DFT results

crystal  space group  theory  mean electron mass [m_e]
CdInSbS  R3m  mBJ  0.13